Calculated properties

Formula  Symmetry  Functional  Atomic volume [Å³/atom]
SrGeCl6  No. 225  PBEsol  34.0